First-principles data

## zinc-blende aluminum antimonide (110)/cubic gallium nitride (110) heterojunction
r2SCAN+rVV10 with HSE06 band edges results
valence offset (film less substrate): 1.89 eV
conduction offset (film less substrate): 0.44 eV

## I4/mcm CuAl2(101) on Fd-3m Si(100)
r2SCAN+rVV10 with HSE06 band edges results
remark: this method failed a lab check: a barrier's change between two metals on one substrate
electron barrier: 0.55 eV
hole barrier: 0.57 eV

## cubic TbHg(100)/Pu2C3-type yttrium sesquicarbide (100) interface
r2SCAN+rVV10 results
work of separation: 2.72 J/m²
shortest distance across: 2.32 Å
contact potential: -0.29 eV

## tantalum hemicarbide on top of Ga2AsP(001)
r2SCAN results
interface energy: 1.17 J/m²

## monoclinic alumina(100)/rhombohedral barium titanate (11-20) heterojunction
r2SCAN+rVV10 with HSE06 band edges results
valence offset (film less substrate): 0.57 eV
conduction offset (film less substrate): 3.54 eV

## R-3m CuCrO2(11-20) on P63mc BeO(10-10)
r2SCAN+rVV10 results
work of separation: 1.04 J/m²
shortest distance across: 1.66 Å
interface dipole: -0.05 eV

## trinickel silicide on top of silicon(100), with interfacial La
r2SCAN results
interface energy: 0.22 J/m²

## BaHf0.25Ge0.75O3/SrZr0.25Ge0.75O3 heterojunction (substrate: BaHf0.25Ge0.75O3(001))
a dielectric-dependent hybrid with spin–orbit coupling results
hole barrier from the first layer into the second: 0.055 eV
calculated first layer's gap: 3.598 eV
calculated second layer's gap: 4.473 eV